Computed values

| Formula | Symmetry | System | experiment | Theory | E_f [eV per atom] |
|---|---|---|---|---|---|
| Br3Ti | R-3, rhombohedral | - | formation enthalpy = -546.4 kJ/mol (298 K) | r2SCAN+rVV10 | -1.4 |
| BaPrNiO4 | Cmmm | - | - | DFT (r2SCAN) | -2.5 |
| Br5CsHg2 | I4/mcm, tetragonal | - | - | r2SCAN+rVV10 | -0.9 |
| F6TbTl | Amm2, orthorhombic | - | - | r2SCAN+rVV10 | -3.3 |
| CoF3 | Imma, orthorhombic | - | CoF3 (R-3c): formation enthalpy = -790 kJ/mol (298 K) | r2SCAN+rVV10 | -2.1 |
| AsSiTi | P4/nmm, tetragonal | - | - | r2SCAN+rVV10 | -0.7 |
| F7NiY | P2_1, monoclinic | - | - | DFT (r2SCAN) | -2.9 |
| Se2Te | R-3m, rhombohedral | - | - | r2SCAN+rVV10 | 0.0 |
| Ca3Mn2Ni7 | R-3m, rhombohedral | - | - | DFT (r2SCAN) | -0.1 |
| CaSeO4·2H2O | C2/c, monoclinic | - | formation enthalpy = -407.9 kcal/mol for CaSeO4(H2O)2 (298 K) | r2SCAN+rVV10 | -1.5 |
| Li6Ni13O32Si6 | P-1, triclinic | - | - | r2SCAN+U | -1.9 |
| Cr2Si2Tb | I4/mmm, tetragonal | - | - | DFT (r2SCAN) | -0.6 |
| Co4Fe2ScTi | P4/mmm, tetragonal | - | - | DFT (r2SCAN) | -0.3 |
| Mg2Zr2Nb | I4/mmm | - | - | DFT (r2SCAN) | 0.0 |
| F12Mn3Tl2 | R-3m, rhombohedral | - | - | r2SCAN+U | -2.5 |
| Ca3Cu2I2O4 | I4/mmm, tetragonal | - | - | r2SCAN+rVV10 | -2.0 |
| BaAg2ZrSe4 | P2 | - | - | DFT (r2SCAN) | -1.2 |
| B4N5Si | C2, monoclinic | - | - | DFT (PBE) | -1.1 |
| As3Tc2 | P-1, triclinic | - | - | DFT (r2SCAN) | -0.3 |
| PrRu4Si2 | Cmmm, orthorhombic | NSP calculation | - | DFT (PBE) | -0.5 |
| As2Cs2Pt | Cmcm, orthorhombic | - | - | HSEsol | -0.6 |
| Mn3O2Sb2Sr2 | I4/mmm, tetragonal | - | - | DFT (r2SCAN) | -1.5 |
| InO3Y | P6_3cm, hexagonal | - | - | DFT (r2SCAN) | -2.9 |
| Ca2O6TaY | R3, rhombohedral | - | - | DFT (r2SCAN) | -3.5 |